{"formula": "Eu2SrCl6", "sg": "I4/mmm", "xc": "hybrid DFT (HSE06)", "band gap by HSE06 [eV]": 3.78}
{"formula": "LiCr2F6", "sg": "Pc", "xc": "hybrid DFT (HSE06)", "band gap by HSE06 [eV]": 2.03}
{"formula": "BaMn3O4", "sg": "I-42m", "xc": "hybrid DFT (HSE06)", "band gap by HSE06 [eV]": 2.03}
{"formula": "Ti2SiO5", "sg": "I4_1/amd", "xc": "hybrid DFT (HSE06)", "band gap by HSE06 [eV]": 2.37}
{"formula": "TiCr3O4", "sg": "Cmmm", "xc": "hybrid DFT (HSE06)", "band gap by HSE06 [eV]": 1.10}
{"formula": "EuPO4", "sg": "I4_1/amd", "xc": "hybrid DFT (HSE06)", "band gap by HSE06 [eV]": 3.17}
{"formula": "ZnFeO3", "sg": "R3", "xc": "hybrid DFT (HSE06)", "band gap by HSE06 [eV]": 1.53}
{"formula": "CuMn2Na2P2Cl", "sg": "P4/nmm", "xc": "hybrid DFT (HSE06)", "band gap by HSE06 [eV]": 0.71}